Simulation summary

According to hybrid DFT (HSE06), B_i in rutile O2Sn [P42/mnm, tetragonal] (at the energy minimum of the migration path) (remark: not checked against measurements) has a V_rel (q = +3, EF = VBM) of 3.6 Å^3 and a relaxation volume ΔV_rel of the +3 charge state, Fermi energy at the conduction band edge of 30.1 Å^3.
At the DFT (PBEsol) level, Ge on Ti's site next to a vacancy of Ti in α-Ti [P63/mmc] (in the lowest form on its migration path) (remark: a rival form or path lies close; this method missed its lab check) shows a defect relaxation volume of -11.3 Å^3.